compound; theory; remark; result
amorphous Si38C27H35 (at.%, 2.136 g/cc); r2SCAN+rVV10; "a learned potential made the glass; the alloy has partly unmixed"; "vibrational specific heat (harmonic, T = 500 K) 1.22 J/(g K); vibrational specific heat (harmonic, T = 600 K) 1.32 J/(g K)"
amorphous La0.58Hf0.42O1.041N0.446; r2SCAN+rVV10; a learned potential made the glass; "vibrational specific heat (harmonic, T = 500 K) 0.320 J/(g K); vibrational specific heat (harmonic, T = 600 K) 0.328 J/(g K)"
amorphous Fe65Si35; r2SCAN meta-GGA; a learned potential made the glass; "vibrational specific heat (harmonic, T = 100 K) 0.246 J/(g K); vibrational specific heat (harmonic, T = 150 K) 0.355 J/(g K); vibrational specific heat (harmonic, T = 200 K) 0.418 J/(g K); vibrational specific heat (harmonic, T = 250 K) 0.455 J/(g K); vibrational specific heat (harmonic, T = 300 K) 0.479 J/(g K); vibrational specific heat (harmonic, T = 400 K) 0.504 J/(g K)"
amorphous Fe39Co25B16P20; r2SCAN meta-GGA; a learned potential made the glass; "vibrational specific heat (harmonic, T = 100 K) 0.234 J/(g K); vibrational specific heat (harmonic, T = 150 K) 0.339 J/(g K); vibrational specific heat (harmonic, T = 200 K) 0.406 J/(g K); vibrational specific heat (harmonic, T = 250 K) 0.449 J/(g K); vibrational specific heat (harmonic, T = 300 K) 0.478 J/(g K); vibrational specific heat (harmonic, T = 400 K) 0.511 J/(g K)"
amorphous (Al2O3)0.754(MgO)0.246; r2SCAN+rVV10; a learned potential made the glass; "vibrational specific heat (harmonic, T = 500 K) 1.02 J/(g K); vibrational specific heat (harmonic, T = 600 K) 1.08 J/(g K)"
amorphous Ge10Sb28Se42S20; r2SCAN+rVV10; a learned potential made the glass; "vibrational specific heat (harmonic, T = 100 K) 0.211 J/(g K); vibrational specific heat (harmonic, T = 150 K) 0.252 J/(g K); vibrational specific heat (harmonic, T = 200 K) 0.273 J/(g K); vibrational specific heat (harmonic, T = 250 K) 0.284 J/(g K); vibrational specific heat (harmonic, T = 300 K) 0.291 J/(g K); vibrational specific heat (harmonic, T = 400 K) 0.298 J/(g K)"
amorphous Si7C53H40 (at.%, 1.927 g/cc); r2SCAN+rVV10; a learned potential made the glass; "vibrational specific heat (harmonic, T = 100 K) 0.254 J/(g K); vibrational specific heat (harmonic, T = 150 K) 0.442 J/(g K); vibrational specific heat (harmonic, T = 200 K) 0.626 J/(g K); vibrational specific heat (harmonic, T = 250 K) 0.805 J/(g K); vibrational specific heat (harmonic, T = 300 K) 0.978 J/(g K); vibrational specific heat (harmonic, T = 400 K) 1.29 J/(g K)"
amorphous Fe78Zr7B15; r2SCAN meta-GGA; a learned potential made the glass; "vibrational specific heat (harmonic, T = 100 K) 0.230 J/(g K); vibrational specific heat (harmonic, T = 150 K) 0.320 J/(g K); vibrational specific heat (harmonic, T = 200 K) 0.372 J/(g K); vibrational specific heat (harmonic, T = 250 K) 0.403 J/(g K); vibrational specific heat (harmonic, T = 300 K) 0.423 J/(g K); vibrational specific heat (harmonic, T = 400 K) 0.446 J/(g K)"
amorphous Al90Sc10 oxynitride with 27% N; r2SCAN+rVV10; a learned potential made the glass; "vibrational specific heat (harmonic, T = 500 K) 0.982 J/(g K); vibrational specific heat (harmonic, T = 600 K) 1.03 J/(g K)"
amorphous (ZnO)0.65(SnO2)0.35; r2SCAN+rVV10; a learned potential made the glass; "vibrational specific heat (harmonic, T = 500 K) 0.503 J/(g K); vibrational specific heat (harmonic, T = 600 K) 0.518 J/(g K)"
amorphous Ag8Si29S63; r2SCAN+rVV10; a learned potential made the glass; "vibrational specific heat (harmonic, T = 100 K) 0.298 J/(g K); vibrational specific heat (harmonic, T = 150 K) 0.402 J/(g K); vibrational specific heat (harmonic, T = 200 K) 0.476 J/(g K); vibrational specific heat (harmonic, T = 250 K) 0.527 J/(g K); vibrational specific heat (harmonic, T = 300 K) 0.563 J/(g K); vibrational specific heat (harmonic, T = 400 K) 0.605 J/(g K)"
amorphous Sb22Te40Se38; r2SCAN+rVV10; a learned potential made the glass; "vibrational specific heat (harmonic, T = 500 K) 0.229 J/(g K); vibrational specific heat (harmonic, T = 600 K) 0.230 J/(g K)"
amorphous La18.18Si18.18O63.64 (at.%); r2SCAN+rVV10; a learned potential made the glass; "vibrational specific heat (harmonic, T = 100 K) 0.196 J/(g K); vibrational specific heat (harmonic, T = 150 K) 0.280 J/(g K); vibrational specific heat (harmonic, T = 200 K) 0.344 J/(g K); vibrational specific heat (harmonic, T = 250 K) 0.394 J/(g K); vibrational specific heat (harmonic, T = 300 K) 0.433 J/(g K); vibrational specific heat (harmonic, T = 400 K) 0.489 J/(g K)"
amorphous Si30Zr27Hf24Al19 oxynitride with 31% N; r2SCAN+rVV10; a learned potential made the glass; "vibrational specific heat (harmonic, T = 100 K) 0.153 J/(g K); vibrational specific heat (harmonic, T = 150 K) 0.242 J/(g K); vibrational specific heat (harmonic, T = 200 K) 0.315 J/(g K); vibrational specific heat (harmonic, T = 250 K) 0.374 J/(g K); vibrational specific heat (harmonic, T = 300 K) 0.421 J/(g K); vibrational specific heat (harmonic, T = 400 K) 0.485 J/(g K)"
amorphous Mo70Ge30; r2SCAN meta-GGA; "a learned potential made the glass; some cells are partly ordered"; "vibrational specific heat (harmonic, T = 100 K) 0.171 J/(g K); vibrational specific heat (harmonic, T = 150 K) 0.220 J/(g K); vibrational specific heat (harmonic, T = 200 K) 0.243 J/(g K); vibrational specific heat (harmonic, T = 250 K) 0.256 J/(g K); vibrational specific heat (harmonic, T = 300 K) 0.263 J/(g K); vibrational specific heat (harmonic, T = 400 K) 0.270 J/(g K)"
amorphous Hf0.85Si0.15O1.405N0.396; r2SCAN+rVV10; a learned potential made the glass; "vibrational specific heat (harmonic, T = 100 K) 0.117 J/(g K); vibrational specific heat (harmonic, T = 150 K) 0.172 J/(g K); vibrational specific heat (harmonic, T = 200 K) 0.217 J/(g K); vibrational specific heat (harmonic, T = 250 K) 0.251 J/(g K); vibrational specific heat (harmonic, T = 300 K) 0.278 J/(g K); vibrational specific heat (harmonic, T = 400 K) 0.312 J/(g K)"
amorphous Nb61Ti39 oxide; r2SCAN+rVV10; a learned potential made the glass; "vibrational specific heat (harmonic, T = 100 K) 0.212 J/(g K); vibrational specific heat (harmonic, T = 150 K) 0.328 J/(g K); vibrational specific heat (harmonic, T = 200 K) 0.419 J/(g K); vibrational specific heat (harmonic, T = 250 K) 0.488 J/(g K); vibrational specific heat (harmonic, T = 300 K) 0.539 J/(g K); vibrational specific heat (harmonic, T = 400 K) 0.606 J/(g K)"
amorphous W56N34B10; r2SCAN meta-GGA; a learned potential made the glass; "vibrational specific heat (harmonic, T = 100 K) 0.0961 J/(g K); vibrational specific heat (harmonic, T = 150 K) 0.127 J/(g K); vibrational specific heat (harmonic, T = 200 K) 0.150 J/(g K); vibrational specific heat (harmonic, T = 250 K) 0.168 J/(g K); vibrational specific heat (harmonic, T = 300 K) 0.181 J/(g K); vibrational specific heat (harmonic, T = 400 K) 0.198 J/(g K)"
amorphous Si74N17H9 (at.%, 2.413 g/cc); r2SCAN+rVV10; a learned potential made the glass; "vibrational specific heat (harmonic, T = 100 K) 0.271 J/(g K); vibrational specific heat (harmonic, T = 150 K) 0.440 J/(g K); vibrational specific heat (harmonic, T = 200 K) 0.573 J/(g K); vibrational specific heat (harmonic, T = 250 K) 0.674 J/(g K); vibrational specific heat (harmonic, T = 300 K) 0.749 J/(g K); vibrational specific heat (harmonic, T = 400 K) 0.849 J/(g K)"
amorphous (Al2O3)0.5(Sc2O3)0.5; r2SCAN+rVV10; a learned potential made the glass; "vibrational specific heat (harmonic, T = 500 K) 0.897 J/(g K); vibrational specific heat (harmonic, T = 600 K) 0.936 J/(g K)"
amorphous Ge20Sb27Se53; r2SCAN+rVV10; a learned potential made the glass; "vibrational specific heat (harmonic, T = 100 K) 0.205 J/(g K); vibrational specific heat (harmonic, T = 150 K) 0.239 J/(g K); vibrational specific heat (harmonic, T = 200 K) 0.255 J/(g K); vibrational specific heat (harmonic, T = 250 K) 0.263 J/(g K); vibrational specific heat (harmonic, T = 300 K) 0.268 J/(g K); vibrational specific heat (harmonic, T = 400 K) 0.273 J/(g K)"
amorphous Co64Fe19B17; r2SCAN meta-GGA; "a learned potential made the glass; some cells are partly ordered"; "vibrational specific heat (harmonic, T = 500 K) 0.472 J/(g K); vibrational specific heat (harmonic, T = 600 K) 0.479 J/(g K)"
amorphous (La2O3)0.527(ZrO2)0.473; r2SCAN+rVV10; a learned potential made the glass; "vibrational specific heat (harmonic, T = 500 K) 0.408 J/(g K); vibrational specific heat (harmonic, T = 600 K) 0.417 J/(g K)"
amorphous (HfO2)0.541(Al2O3)0.176(SiO2)0.282; r2SCAN+rVV10; a learned potential made the glass; "vibrational specific heat (harmonic, T = 500 K) 0.475 J/(g K); vibrational specific heat (harmonic, T = 600 K) 0.498 J/(g K)"